formula	space group	method	result
Ag1 B1 S1 Se1	Cc	HSE06	calculated minimum direct band gap 2.67 eV; calculated band gap in the presence of spin-orbit coupling 2.65 eV
N4 Ni1 Ti6	Cmcm	r²SCAN	G 140 GPa; Young's modulus 351 GPa